First-principles data

[ωB97M(2)//PBE0-D3(BJ)] gas-phase reaction Ca(NEt2)2 → Ca(NHEt)(NEt2) + C2H4 (remark: not checked against measurements): reaction enthalpy at 298 K = 87.9 kJ/mol
[PBE0-D3(BJ)] gas-phase reaction Ru(Me-amd)2(CO)2 + NH3 → Ru(NH2)(Me-amd)(CO)2 + HMe-amd, Me-amd: N,N'-dimethylacetamidinato (remark: not checked against measurements): reaction enthalpy at 298 K = 114.7 kJ/mol, reaction entropy at 298 K and 1 bar = 45 J/(mol K)
[PBE0-D3(BJ)//ωB97X-D3(BJ)] the gas-phase silylation Si(CH3)3(N(CH3)2) + Si2H6 → CH3N(CH3)Si(CH3)2SiH3 + SiH3CH3 (remark: not checked against measurements): reaction enthalpy at 298 K = 8.6 kJ/mol
[CCSD(T)//PBE0-D3(BJ)] gas-phase reaction CH2NH → HCN + H2 (remark: not checked against measurements): reaction enthalpy at 298 K = 41.9 kJ/mol
[r2SCAN-D4//PBE0-D3(BJ)] gas-phase reaction Zn(nPr)Cl → ZnHCl + propene (remark: not checked against measurements): reaction enthalpy at 298 K = 101.5 kJ/mol
[CCSD(T)//ωB97X-D3(BJ)] silyl-transfer reaction WCl5 + SiH2Cl2 → W(SiHCl2)Cl4 + HCl in the gas phase (remark: not checked against measurements; strong spin-orbit coupling is left out): reaction enthalpy at 298 K = 64.0 kJ/mol
[RPBE//PBE0-D3(BJ)] the gas-phase reaction Al(CH3)Cl2 → AlCl2 + CH3 (remark: not checked against measurements): reaction enthalpy at 298 K = 308.5 kJ/mol
[PW6B95-D3(BJ)//ωB97X-D3(BJ)] gas-phase reaction CH3CH2OH + Si(OH)(OSiH3)3 → H2O + Si(OSiH3)3(OCH2CH3), second reactant: a molecular model of a lone silanol; surface modeled: silica (remark: not checked against measurements): reaction enthalpy at 298 K = -7.4 kJ/mol
[CCSD(T)//PBE0-D3(BJ)] gas-phase reaction Al(EtCp)(CH3)2 → Al(EtCp)(CH3) + CH3 (remark: not checked against measurements): reaction enthalpy at 298 K = 321.2 kJ/mol
[r2SCAN-D4//ωB97X-D3(BJ)] the gas-phase ligand exchange Ir(C2H4)2Cp + AlCl3 → Ir(C2H4)2Cl + AlCpCl2 (remark: not checked against measurements): reaction enthalpy at 298 K = 154.3 kJ/mol
[r2SCAN-D4//PBE0-D3(BJ)] gas-phase reaction BCl2(NHiPr) → BHCl2 + HN=CMe2 (remark: not checked against measurements): reaction enthalpy at 298 K = 213.8 kJ/mol
[ωB97M(2)//PBE0-D3(BJ)] gas-phase reaction La(OMe)3 + NH3 → La(NH2)(OMe)2 + MeOH (remark: not checked against measurements): reaction enthalpy at 298 K = 87.1 kJ/mol
[ωB97M-V//PBE0-D3(BJ)] gas-phase reaction SiMe3(OEt) → SiHMe3 + MeCHO (remark: not checked against measurements): reaction enthalpy at 298 K = 168.2 kJ/mol, Gibbs energy of reaction at 298 K and 1 bar = 120 kJ/mol, Gibbs energy of reaction at 500 K and 1 bar = 85 kJ/mol, Gibbs energy of reaction at 700 K and 1 bar = 50 kJ/mol
[PBE0-D3(BJ)] gas-phase reaction SiH3OH → SiHOH + H2 (remark: not checked against measurements): reaction enthalpy at 298 K = 194.8 kJ/mol, reaction entropy at 298 K and 1 bar = 115 J/(mol K)
[PBE0-D3(BJ)//ωB97X-D3(BJ)] silyl-transfer reaction Zn(C2H5)2 + SiHCl3 → Zn(SiCl3)(C2H5) + C2H6 in the gas phase (remark: not checked against measurements): reaction enthalpy at 298 K = -65.4 kJ/mol
[ωB97M(2)//PBE0-D3(BJ)] gas-phase reaction Zr(MeCp)2Me(OMe) + HF → Zr(MeCp)2MeF + MeOH (remark: not checked against measurements): reaction enthalpy at 298 K = -46.8 kJ/mol